With r2SCAN+rVV10, we obtain for the reaction C2H3O2* + H2O → AcOH + OH* at a full inhibitor layer of acetic acid (bound by AcOH + OH* → C2H3O2* + H2O; 0.7 per nm²) on methylated amorphous SiO2 (a model of SiOCH), with 2.8 Si-CH3 and 1.4 OH per nm² (1.45 nm² cell) (remark: this method missed its lab check on layers' densities and losses; one patch of a glass that a learned potential made; the slab may have a lower form) an E_a from the adsorbed state of 0.48 eV, an apparent activation energy relative to the separated reactants of -0.05 eV, a reaction energy before product desorption, relative to the separated reactants of -0.51 eV, a reaction energy to the fully separated products, referenced to the separated reactants of -0.01 eV and an energy of desorption of the volatile product of 0.50 eV.
With r2SCAN+rVV10, we obtain for the etch step (*Si)3SiCl + HF(g) → (*Si)2SiClF + *SiH (HF breaking the Si-Si back bond) on Si(111), with one Cl on each top Si atom (1.15 nm² cell) (remark: this method missed its lab check on barriers; a higher saddle may lie on the way; other bonds change too) an intrinsic activation energy (relative to the adsorbed reactant) of 2.25 eV, an E_TS relative to the separated reactants of 2.08 eV and an E_a,rev of 1.93 eV.